Simulation summary

formula	symmetry	method	result
Ti₅Zn₂Ga₅	C2/m	r2SCAN meta-GGA	number of 3d electrons per titanium atom in filled states 3.0; E_F-referenced center of mass of the occupied Ti 3d partial DOS -1.47 eV; number of 3d electrons per zinc atom in filled states 9.9; E_F-referenced center of mass of the occupied Zn 3d partial DOS -7.79 eV; number of 4s electrons per gallium atom in filled states 1.2; E_F-referenced center of mass of the occupied Ga 4s partial DOS -6.96 eV
Fe3Sb(PO4)6	R3	r²SCAN+U	number of 3d electrons per iron atom in filled states 5.6; E_F-referenced center of mass of the occupied Fe 3d partial DOS -5.65 eV; number of 5s electrons per antimony atom in filled states 0.6; E_F-referenced center of mass of the occupied Sb 5s partial DOS -10.58 eV; number of 5p electrons per antimony atom in filled states 1.1; E_F-referenced center of mass of the occupied Sb 5p partial DOS -7.17 eV